Task: estimate the HSE06 result for MgSr3Si2O8 (#15).
Answer: magnetization M 0.0 Bohr magnetons per atom

Task: estimate the r²SCAN+rVV10 result for the (001) surface of NaZnAs (P4/nmm) (against: CdTe).
Answer: semilocal ionisation potential IP = E_vac − E_V 2.52 eV and semilocal electron affinity χ = E_vac − E_C 1.57 eV

Task: estimate the r2SCAN result for HgCuAgGeTe4 (#82).
Answer: formation energy from the elements -0.1 eV/atom

Q: What does the study of adsorption in HSE06 (starting from r²SCAN+rVV10's structures) give for the (12-2) surface of CsPI3 (P21/c)?
A: The ΔE_ads(CO) at the HSE06 level is -0.05 eV.